First-principles data

Formula & Case & Theory & Remark & E_VBM − E_VBM(wurtzite), aligned at the anions [eV] & CBO with respect to the wurtzite phase (anion-aligned, positive if higher than in wurtzite) [eV] \\
\hline
zinc blende AlN doped with 16.7% Fe on the cation sites & zero external stress, random alloy modelled by one Al40Fe8N48 SQS & HSE06 on r2SCAN+rVV10 geometries & not checked against measurements; an electronic state is unsure & 0.04 & -0.46 \\
(Na, Al) co-doped layered hexagonal ZnO with 8.33% Na and 8.33% Al on the cation sites, layers held flat & zero external stress, random alloy modelled by one Zn40Na4Al4O48 SQS & HSE06 on r2SCAN+rVV10 geometries & not checked against measurements & -0.09 & 0.08 \\
layered hexagonal (held flat) ZnO with Co on 16.7% of the cation sites & stress-free, one quasi-random Zn40Co8O48 cell & HSE06 on r2SCAN+rVV10 geometries & not checked against measurements & -0.07 & 0.07 \\